Computed values

rigid-ion Morse (force field) predicts that Ti2SnBa3O9 (No. 123) ((100) in-plane biaxial strain of +1%) has a V/N of 13.4 Å^3/atom.